With G0W0@ωB97X-D3(BJ)//ωB97X-D3(BJ), we obtain for gaseous BCl3(NHMe2) (name: trichloro(dimethylamine)boron) a binding energy of the occupied level numbered 13 from the HOMO, degenerate sets counted once of 19.2 eV.